InGaZnO₄ in P2/m, #10, (Hᵢ + Oᵢ) complex, Ga and Zn ordered in rows, charge 0, spin 1/2, about C1 symmetry, nucleus: Ga with 4 O at 1.82 to 1.86 Å, 1.82 Å from the atom with the most spin; r2SCAN on HSE06 geometries (remark: this charge is never the stable one; the isotropic part lacks core polarization; in a test radical the isotropic part was over 25% off the all-electron value); isotropic ⁶⁹Ga hyperfine coupling a -69.5 MHz; axial ⁶⁹Ga hyperfine coupling b (A∥ = a + 2b) 2.52 MHz
SiHBr adsorbed on the Si-terminated TaSi₂(101̄2) surface; rev-vdW-DF2 (remark: this method missed its lab check; the surface itself rearranges); formation energy (against SiH4(g), HBr(g) and H2(g)) -1.81 eV
H₃O⁺-mediated Ge–O bond hydrolysis in GeCl(OH)₂–OGeH₃ (GeO₂ cluster model) in aqueous solution, 3 extra explicit H2O, [etchant] = 1 M, associative pathway; PBE0-D3(BJ)/SMD//B3LYP-D4 (remark: this method missed its lab check); Gibbs energy of the reactant complex relative to the separated reactants (25 °C) 22.2 kJ/mol; Gibbs energy of the first transition state relative to the separated reactants (Ge-O forms and H transfer, 25 °C) 47.1 kJ/mol; Gibbs energy of the first intermediate relative to the separated reactants (adduct, 25 °C) 37.8 kJ/mol; Gibbs energy of the second transition state relative to the separated reactants (H transfer, 25 °C) 38.7 kJ/mol; Gibbs energy of the second intermediate relative to the separated reactants (adduct, 25 °C) 38.2 kJ/mol; Gibbs energy of the third transition state relative to the separated reactants (Ge-O breaks, 25 °C) 51.7 kJ/mol
W(110)–amorphous HfO₂–W(110) junction with O added at an areal density of 6.2 nm⁻², model's only W atom bonded to eight W, one Hf and one O in the electrode in a stack; PBEsol on r2SCAN geometries (remark: atoms' shifts narrowly missed their lab check; one small model of the interface; the stack has a lower, rebuilt form); initial-state W 4f binding-energy shift (relative to the mean line inside the electrode) -0.26 eV
Si in Fd-3m, C on Si's site at the 30° Shockley partial, Burgers vector 1/6⟨112⟩, line along ⟨110⟩, glide plane (111), core structure: glide set, with its core atoms paired along the line, one defect per 15.4 Å of line; r2SCAN meta-GGA; distance from C to its nearest atom (in the bulk, charge 0) 2.01 Å; Löwdin charge of C (in the bulk, charge 0) -0.77 e; relaxation volume (in the bulk, charge 0) -25.1 Å³
the first transition state in the aqueous cleavage of the Sc-O bond of ScF2(H2O)-OSc(OH)2(H2O) (a cluster model of Sc2O3) by F⁻, 3 further explicit waters, etchant at 1 mol/L, a path on which the metal first binds the new group; at this point: Sc-F forms; ωB97M-V/SMD//B3LYP-D4; Sc-O Wiberg bond order (bond to the leaving group) 0.45; intrinsic atomic orbital charge on the central Sc 1.43 e; intrinsic atomic orbital charge on the leaving O -0.88 e; Sc-F Wiberg bond order (forming bond) 0.10
reaction Rh(Cp)* + O* → Rh* + cyclo[CH(O)CHCHCHCH]* on Rh(211); RPBE//rev-vdW-DF2 (remark: this method puts whole depositions too far uphill); reaction energy (each species adsorbed separately) 1.07 eV
ferroelectric Pca21-phase Hf₀.₇₅Zr₀.₂₅O₂ with uncompensated V_O (3.12% of O sites), zero stress, one Hf₂₄Zr₈O₆₂ SQS supercell, coherent switching, oxygen moving across the cation planes, Pbcm pathway; r2SCAN+rVV10; mean travel of the anions relative to the cations 0.695 Å; effective charge of an anion over its travel -2.04 e
cobalt–silver neutral-atom pair in isolation, energies in the center-of-mass system, collision at zero impact parameter, lowest state found; scalar-relativistic Hartree-Fock (remark: not checked against measurements); distance of closest approach (at 1000 eV) 0.608 Å; distance of closest approach (at 3000 eV) 0.4346 Å
Si₀.₅Ge₀.₅(100)-(2×1) with the dangling bond of every dimer atom saturated by one H, F atom (bonded to Si of the surface; F-surface Si 1.65 Å) of reacted ClF3 (split into Cl (on Si) and 3 × F (on Si)), surface coverage 0.82 nm⁻²; r2SCAN on r2SCAN+rVV10 geometries (remark: one random arrangement of the alloy; other products may be lower); Bader charge of F (ground state) -0.90 e; Bader charge of F (with the core hole, counting its charge) -0.12 e; adsorbate's gain of Bader electrons with the core hole (which overstates the charge transfer) 0.17
gas-phase dissociative ionization e⁻ + NbF4(NHMe) → NbF4 + NHMe⁺ (rearranged) + 2 e⁻; B2GP-PLYP-D3(BJ)//ωB97X-D3(BJ) (remark: not checked against measurements); thermochemical threshold energy at 0 K 9.37 eV
hydrogen–cesium neutral-atom pair in isolation, lowest-lying electronic state obtained; scalar-relativistic r2SCAN; energy of the next electron configuration found above the lowest (0.25 Å apart) 0.01 eV; energy of the next electron configuration found above the lowest (0.3 Å apart) 0.01 eV; energy of the next electron configuration found above the lowest (0.45 Å apart) 0.12 eV; energy of the next electron configuration found above the lowest (0.5 Å apart) 0.45 eV; energy of the next electron configuration found above the lowest (0.6 Å apart) 0.29 eV; energy of the next electron configuration found above the lowest (0.7 Å apart) 0.17 eV
the gas-phase dissociative electron attachment e⁻ + SiMe3(NMe2) → SiMe2(NMe2) + CH3⁻; ωB97M-V//ωB97X-D3(BJ) (remark: not checked against measurements); thermochemical threshold energy at 0 K 3.89 eV
ZB Al₀.₆₇Sc₀.₃₃N:Ca,O (8.33% of cations replaced by Ca, 8.33% of anions by O), fully relaxed, single Al₂₈Sc₁₆Ca₄N₄₄O₄ SQS; r2SCAN meta-GGA (remark: not checked against measurements); lattice constant a 4.599 Å
H₃PO₄-assisted hydrolysis of the B-O bond in B(OH)₂-OSi(OH)₃ (a borosilicate glass cluster model) in aqueous solution, 3 extra explicit H2O, [etchant] = 1 M, associative pathway; r2SCAN-D4/SMD//B3LYP-D4 (remark: this method missed its lab check; the change with temperature is unreliable); log10 of the Eyring rate per bond in s⁻¹ (80 °C, 1 mol/L of etchant) 4.1; log10 of the Eyring rate per bond in s⁻¹ (160 °C, 1 mol/L of etchant) 3.7
α-PbO₂-type TiO₂ supercell of 8 formula units with 1 Ti replaced by Mg and another 1 by W, most stable arrangement identified, C2 cell fully relaxed at 0 GPa; HSE06 on r2SCAN+rVV10 geometries (remark: not checked against measurements; the α-PbO2-type cell's phonons weren't tested); calculated band gap 3.9 eV
the reaction CH3NHCH* → CH3NHC* + H* on W(110); harmonic transition-state theory on optB88-vdW//rev-vdW-DF2 (remark: the same calculation in rev-vdW-DF2 missed its lab check on barriers); log10 of the forward rate constant in s⁻¹ (200 °C) 10.8; log10 of the forward rate constant in s⁻¹ (300 °C) 11.2; log10 of the forward rate constant in s⁻¹ (400 °C) 11.5; log10 of the backward rate constant in s⁻¹ (300 °C, per site at unit coverages) 5.3
CuAu-ordered Ga₀.₅Al₀.₅As, Ge_As defect, alloy with an ordered atomic arrangement; HSE06 hybrid DFT (remark: not checked against measurements); highest stable charge 0.00 e; lowest stable charge -1 e
wurtzite ZnO in P6₃mc, #186, Y_Zn defect, +1 charge state, 1 × 10²⁰ defects per cm³, excluding phonon scattering by free carriers; HSE06 (partly with r2SCAN force constants) + T-matrix and Boltzmann transport (remark: the same calculation in r2SCAN missed its lab check on dopants that give free carriers; the longest shear waves are probably too slow); mean phonon-defect scattering rate from the mass change alone (0.5 THz) 0.0014 ns⁻¹; mean phonon-defect scattering rate from the mass change alone (1 THz) 0.023 ns⁻¹
single Mn adatom on suspended graphene containing a H-passivated divacancy, one H on each of its 4 edge atoms, at the saddle point for penetration through the sheet; r2SCAN+rVV10; deformation energy of the sheet 2.25 eV
H-covered diamond(001)-2×1, reaction H(g) + H* → H2(g) (abstraction by a radical) at a surface C atom, 1.01 nm² slab cell; HSE06-D3(BJ)//r2SCAN+rVV10 (remark: r2SCAN+rVV10 missed its lab check on barriers); activation barrier (from the adsorbed state) 0.24 eV; transition-state energy (relative to the separated reactants) 0.25 eV; reverse barrier (from the adsorbed products) 0.22 eV; overall barrier (largest rise from any state to a later one, desorption included) 0.25 eV
free-standing (101) slab of tetragonal (P42/nmc) HfO₂ with 6 cation layers, indexed on a 3.6 × 3.6 × 5.2 Å cell, 1×2 cell, bare, doped with 2 Y for Hf and 1 O vacancy per 89 Å² cell, dopants in the second cation layer; one-shot HSE06 on r2SCAN+rVV10 orbitals and geometries (remark: not checked against measurements; the doped film is only metastable; the k-mesh can miss a band edge); ionisation energy (face near the dopants) 7.63 eV; ionisation energy (far face) 8.00 eV; electron affinity (face near the dopants) 1.63 eV; electron affinity (far face) 2.00 eV; calculated band gap (counting any surface states) 6.0 eV
amorphous phase of In-Ga-Zn-O with 1:2:1 cation stoichiometry, O atom (bonded to 1 In, 1 Ga and 1 Zn; to 1 In, 1 Ga and 2 Zn without the defect; 2.77 Å from the defect) at interstitial H (charge -1; as H on metal; nearest metals Zn at 1.6 Å, Ga at 1.8 Å, In at 3.1 Å, Ga at 3.2 Å and Ga at 3.2 Å); r2SCAN meta-GGA (remark: not checked against measurements; a learned potential made the glass; usually not the lowest form at this charge; without the cell's charged background, about 0.2 eV higher per unit of positive charge; with the core hole its sign may differ); initial-state O 1s binding-energy shift (relative to its element's mean in the defect-free film) -0.74 eV; initial-state O 1s binding-energy shift (relative to the same atom without the defect) -0.49 eV
clean Al(111) surface, Hf atom (bonded to 4 Cl, and to 3 Al of the surface) of intact adsorbed HfCl4, surface coverage 0.91 nm⁻²; r2SCAN on r2SCAN+rVV10 geometries; Bader charge of Hf (ground state) 1.91 e; Bader charge of Hf (with the core hole, counting its charge) 1.35 e; adsorbate's gain of Bader electrons with the core hole (which overstates the charge transfer) 1.38